First-principles data

1. aminated monoclinic HfO2(001), with 3.8 bridging NH2 and 3.8 bridging OH per nm², reaction MoOCl4 → MoOCl3* + Cl*, 1.06 nm² cell, gas at 10 Pa: transition-state theory on optB88-vdW//r²SCAN+rVV10 (remark: r2SCAN+rVV10 missed its lab check on sticking probabilities; the saddle may be that of another motion; the slab has a lower form) log10 of the surface reaction rate constant relative to the adsorbed state, k in s⁻¹, T = 250 °C 11.6
2. amorphous SiO2 with 4.1 OH per nm², reaction Mo(MeCp)(CO)2(NO) → Mo(MeCp)(CO)(NO)* + CO (Mo(MeCp)(CO)2(NO) = dicarbonyl(methylcyclopentadienyl)(nitrosyl)molybdenum) at a full inhibitor layer of acetic acid (bound by AcOH + OH* → C2H3O2* + H2O; 3.4 per nm²), 1.45 nm² cell, gas at 10 Pa: transition-state theory on ωB97M-V//r²SCAN+rVV10 (remark: not checked against measurements; an unconfirmed saddle; one patch of a glass that a learned potential made; the slab has a lower form; with estimated vibrations) log10 of the surface reaction rate constant relative to the adsorbed state, k in s⁻¹, T = 250 °C -4.2
3. bare W(110), reaction SiH3(NSi2H6) → SiH3* + NSi2H6* at a full inhibitor layer of aniline (bound by aniline → C6H6N* + ½ H2; 2.7 per nm²), 1.48 nm² cell, gas at 10 Pa: transition-state theory on rev-vdW-DF2//r²SCAN+rVV10 (remark: not checked against measurements; an unconfirmed saddle; other bonds change too; the true top may be higher; with estimated vibrations) log10 of the surface reaction rate constant relative to the adsorbed state, k in s⁻¹, T = 250 °C 11.8, log10(k<sub>rev</sub>/s⁻¹) at 250 °C 9.6, log10 of the site-normalised forward rate (s⁻¹) at 250 °C, reverse step neglected 4.2